First-principles data

With r²SCAN+rVV10, we obtain for Cs4OsH6 in Im-3m a states at Fermi level with spin-orbit coupling of 0.42 per eV per atom.
With DFT-r2SCAN, we obtain for Al4GaCu in C2/m, No. 12 a reflectance (450 nm) of 82 %, a reflectance (550 nm) of 83 %, a reflectance (633 nm) of 82 % and a reflectance (650 nm) of 82 %.
With r²SCAN+U, we obtain for Fe4YLa3O12 in Pm, No. 6 a largest spin moment within a sphere of 3.93 μB, a mean spin splitting in the top 1 eV of filled states of 0.012 eV, a mean spin splitting in the bottom 1 eV of empty states of 0.005 eV and a best other order less best altermagnet of 30 meV per magnetic atom.
Calculations on B33 PtHf with DFT-r2SCAN yield an interband ε2 (3 eV) of 13 and an interband ε2 (5 eV) of 12.